alpha-Al₂O₃ (R3̄c), Hᵢ-Ca(Al) pair, charge +1, spin 1/2, about C1 symmetry, nucleus: Ca with 7 O at 2.08 to 2.89 Å and 1 H at 2.15 Å, part of the defect, 3.99 Å from the atom with the most spin
functional: DD-PBE0 on HSE06 geometries
remark: the isotropic part lacks core polarization
isotropic ⁴³Ca hyperfine coupling a: -13.8 MHz
axial ⁴³Ca hyperfine coupling b (A∥ = a + 2b): -3.17 MHz

Pmc21 MgZnO₂ doped with 2.6×10^21 cm^-3 Zr on Zn sites (12.5% substitution), ordered alloy, neutral dopants in a periodic supercell, undoped r2SCAN lattice parameters, without SOC
functional: TASK on r2SCAN geometries
remark: not checked against measurements; the host is distorted throughout the cell; the conduction band edge is ill-defined
shift on doping of the lowest level into which the conduction band edge splits: -2.210 eV
spectral weight of the lowest level into which the conduction band edge splits: 25 %
shift on doping of the second-lowest level into which the conduction band edge splits: 1.156 eV
spectral weight of the second-lowest level into which the conduction band edge splits: 48 %
shift on doping of the third-lowest level into which the conduction band edge splits: 2.163 eV
spectral weight of the third-lowest level into which the conduction band edge splits: 8 %

gas-phase adduct of Nb(NH₂)F₄ with NH₃ preceding protonolysis to Nb(NH₂)₂F₃ and HF, multiplicity = 1
functional: PW6B95-D3(BJ)//ωB97X-D3(BJ)
remark: not checked against measurements
enthalpy at 298 K relative to the separated reactants: -82.9 kJ/mol

BAs (F-43m) at 6.25% Be occupancy of the B site (2.3×10²¹ Be atoms per cm³), periodically repeated neutral dopants, lattice constants fixed at the undoped r2SCAN values, no SOC
functional: LAK on r2SCAN geometries
remark: not checked against measurements; the Fermi level is uncertain
Fermi level below the valence band edge: 0.546 eV
Fermi level below the conduction band edge: 2.182 eV

surface dissociation step HfNF₃* + * → HfNF₂* + F* on Hf/N-terminated HfN(100)
functional: optB88-vdW//rev-vdW-DF2
remark: this method puts whole depositions too far uphill
reaction energy (each species adsorbed separately): 0.60 eV

Mo(110) (clean surface), C atom (bonded to 2 H and O, and to 2 Mo of the surface) of intact adsorbed HCHO, adsorbate coverage of 0.89 per nm²
functional: r2SCAN on r2SCAN+rVV10 geometries
Bader charge of C (ground state): 0.03 e
Bader charge of C (with the core hole, counting its charge): -0.73 e
adsorbate's gain of Bader electrons with the core hole (which overstates the charge transfer): 0.68

cluster of 2 Mg atoms on the clean Ta termination of θ-TaN(0001), most stable structure located, not reacted with the substrate
functional: RPBE
remark: the same calculation in r2SCAN+rVV10 missed its lab check
binding energy per atom against isolated adatoms (positive if bound): -0.06 eV
energy to detach one atom as an isolated adatom: -0.13 eV
energy per atom relative to the bulk metal: -0.54 eV
binding energy per atom against free atoms (positive if bound): 1.87 eV

amorphous InGaZnO₄ surface at a coverage of 6.9 OH per nm², N atom (in C12H33N4Zr; bonded to 2 C and Zr; one of 2 alike) of reacted Zr(NEtMe)4 (turned into C12H33N4Zr (with H from the slab, on Ga and O)), adsorbate coverage of 0.43 per nm²
functional: HSE06 ΔSCF on r2SCAN+rVV10 geometries
remark: not checked against measurements; one small patch, and a learned potential made the glass; the surface is metastable, as it has a lower form; other products may be lower
core-level N 1s binding-energy shift (relative to N bonded to 2 C and Zr in gaseous Zr(NEtMe)4): -0.78 eV